First-principles data

| Formula | Space group | Case | Functional | Atomic spin population (Voronoi partitioning) [electrons] |
|---|---|---|---|---|
| α-Al2O3 | R-3c | Ru on Al's site, charge +1, spin 1, about C1 symmetry, nucleus: Ru with 6 O at 1.93 to 1.99 Å, part of the defect and with the most spin | PBEsol on HSE06 geometries | 1.408 |
| wurtzite GaN | P63mc | Cd on Ga's site next to Mn on Ga's site, charge 0, spin 3/2, about Cs symmetry, nucleus: Cd with 4 N at 2.16 to 2.26 Å, part of the defect, 3.21 Å from the atom with the most spin | PBEsol on HSE06 geometries | 0.004 |